Calculated properties

When SrTiO3(100) grown on Li3TaO4(001) is calculated with r²SCAN+rVV10, the ideal work of separation is 1.26 J m-2, the minimum distance across the interface d_min is 1.94 Å and the interface dipole Δ is 0.392 eV.
When bcc W(110) grown on TmTl(110) is calculated with r²SCAN+rVV10, the ideal work of separation is 3.41 J m-2, the minimum distance across the interface d_min is 2.91 Å and the work function difference (W minus TmTl) is 1.02 eV.
We ran r²SCAN on Al0.8Si0.2O1.6/GaN (remark: a learned potential made the glass) and found that its dielectric layer mass density is 2.62 g/cm³ and its relative permittivity of the insulating film at optical frequencies is 2.45.
When a Ba3TiS5(001)/RuP2(101) heterostructure is calculated with r²SCAN+rVV10 with HSE06 band edges, the valence band offset Ev(Ba3TiS5) − Ev(RuP2) is -0.736 eV and the conduction band offset Ec(Ba3TiS5) − Ec(RuP2) is 0.422 eV.
We ran r²SCAN+rVV10 on Nb3B2(111) grown on BaGeO3(001) (remark: this method failed a lab check: work of separation) and found that its ideal work of separation is 1.89 J m-2.
When Ti2InN(0001) grown on Nd2O2Te(103) is calculated with r²SCAN+rVV10, the minimum distance across the interface d_min is 2.03 Å and the interface dipole Δ is 2.37 eV.
When a cubic CuI(110)/hexagonal MoTe2(0001) heterostructure is calculated with r²SCAN+rVV10 with HSE06 band edges, the valence band offset Ev(CuI) − Ev(MoTe2) is -0.469 eV and the conduction band offset Ec(CuI) − Ec(MoTe2) is 0.878 eV.
We ran r²SCAN+rVV10 on Ca2Si(001) grown on AsS2(100) and found that its ideal work of separation is 1.60 J m-2, its minimum distance across the interface d_min is 2.19 Å and its interface dipole Δ is -1.82 eV.
When orthorhombic Pr3NiTe (Cmcm) (partner: Ru(0001)) is calculated with r²SCAN, the W_adh with Ru(0001) (DFT, r²SCAN) is 2.51 J m-2.
When Ir(100) grown on monoclinic Ga2O3(100) is calculated with r²SCAN+rVV10 (remark: this method failed a lab check: work of separation), the ideal work of separation is 1.12 J m-2.
We ran r²SCAN+rVV10 on Ti2AlN(0001) grown on AlAs(110), coincidence cell 3 and found that its minimum distance across the interface d_min is 2.44 Å and its interface dipole Δ is 0.543 eV.
When a BiOCl/MoSeTe van der Waals heterostructure is calculated with r²SCAN+rVV10 with HSE06 band edges, the conduction band offset Ec(BiOCl) − Ec(MoSeTe) is -1.29 eV.
We ran r²SCAN+rVV10 on KNdTe2(0001) grown on ScTaO4(010) and found that its ideal work of separation is 0.269 J m-2, its minimum distance across the interface d_min is 2.78 Å and its interface dipole Δ is -0.676 eV.
When amorphous SiO2/HfO2 with an oxide layer of Pa is calculated with r²SCAN (remark: a learned potential made the glass), the shift in threshold voltage is -0.263 V, the Δt (thickness added to the stack) is 3.32 Å and the formation energy per cation from the crystalline oxide is 0.226 eV.
When Fm-3m PbS(111) on Fm-3m PbF2(111) is calculated with r²SCAN+rVV10, the ideal work of separation is 0.332 J m-2, the minimum distance across the interface d_min is 3.05 Å and the interface dipole Δ is 0.0156 eV.
We ran r²SCAN on HfO2 covered by AuHf (remark: a learned potential made the glass) and found that its work function of the metal surface exposed by separating the interface is 3.67 eV and its W_sep (unrelaxed) is 3.46 J m-2.
When a Ga4GeO8(001)/tetragonal GeO2(110) heterostructure is calculated with r²SCAN+rVV10 with HSE06 band edges, the valence band offset Ev(Ga4GeO8) − Ev(GeO2) is -0.379 eV and the conduction band offset Ec(Ga4GeO8) − Ec(GeO2) is 0.119 eV.
We ran r²SCAN+rVV10 on I4/m Ti4O5(001) on P42/mnm RuO2(100) and found that its ideal work of separation is 3.92 J m-2, its minimum distance across the interface d_min is 1.70 Å and its work function difference (Ti4O5 minus RuO2) is -3.73 eV.
When Pm-3m SrHg(110) on F-43m InSb(110) is calculated with r²SCAN+rVV10 (remark: this method failed a lab check: work of separation), the ideal work of separation is 1.12 J m-2.
When a TbHg(110)/Mg3Nb6O11(11-20) Schottky contact is calculated with r²SCAN+rVV10 with HSE06 band edges (remark: this method failed a lab check: a barrier's change between two metals on one substrate; 4f levels left out), the barrier height ΦBn is 0.614 eV and the barrier height ΦBp is 0.568 eV.
When AlP(111)B grown on TeO2(110), coincidence cell 2 is calculated with r²SCAN+rVV10, the ideal work of separation is 1.70 J m-2, the minimum distance across the interface d_min is 1.74 Å and the interface dipole Δ is 1.15 eV.
We ran r²SCAN with HSE06 band edges on Al2O3 covered by AgIr (remark: a learned potential made the glass; doubtful) and found that its barrier height ΦBp is 4.15 eV.
When a Sr3P2O8(0001)/InSe(0001) [P63/mmc] heterostructure is calculated with r²SCAN+rVV10 with HSE06 band edges, the valence band offset Ev(Sr3P2O8) − Ev(InSe) is 0.0186 eV and the conduction band offset Ec(Sr3P2O8) − Ec(InSe) is 6.43 eV.
When Te2SO7(110) grown on MgTe(10-10) is calculated with r²SCAN+rVV10, the ideal work of separation is 0.602 J m-2, the minimum distance across the interface d_min is 1.97 Å and the interface dipole Δ is -0.442 eV.
We ran r²SCAN+rVV10 on Fm-3m CdF2(111) on P-3m1 TiS2(0001), fit 2 and found that its ideal work of separation is 0.322 J m-2, its minimum distance across the interface d_min is 2.77 Å and its interface dipole Δ is 0.182 eV.
We ran r²SCAN+rVV10 on Fm-3m Au(110) on Ama2 Sr2SnS4(100), fit 2 and found that its minimum distance across the interface d_min is 2.42 Å and its interface dipole Δ is 1.98 eV.
When RuAl(110) on LaOBr(001) (matlockite structure) is calculated with r²SCAN+rVV10, the interfacial spacing d is 2.73 Å.
When the Ti/BP(110) contact is calculated with r²SCAN with HSE06 band edges (remark: this method failed a lab check: a barrier's change between two contacts on one III–V crystal; this method failed a lab check: a barrier's change between two nitrides or other such compounds on Si or Ge), the barrier height ΦBn is 0.889 eV and the barrier height ΦBp is 1.06 eV.
When R3m KNO3(11-20) on P63/mmc MoTe2(0001) is calculated with r²SCAN+rVV10, the ideal work of separation is 0.214 J m-2, the minimum distance across the interface d_min is 3.29 Å and the interface dipole Δ is -0.182 eV.
When Pm-3m NdB6(111) on P21/c MoO2(100) is calculated with r²SCAN+rVV10, the ideal work of separation is 1.99 J m-2, the minimum distance across the interface d_min is 1.47 Å and the work function difference (NdB6 minus MoO2) is -0.116 eV.
We ran r²SCAN+rVV10 on MgO(100) grown on Mg2NF(001) and found that its ideal work of separation is 1.93 J m-2, its minimum distance across the interface d_min is 2.05 Å and its interface dipole Δ is -0.117 eV.
When Hf(10-11) grown on Ag2GeS3(010) is calculated with r²SCAN+rVV10, the minimum distance across the interface d_min is 2.43 Å and the interface dipole Δ is -1.06 eV.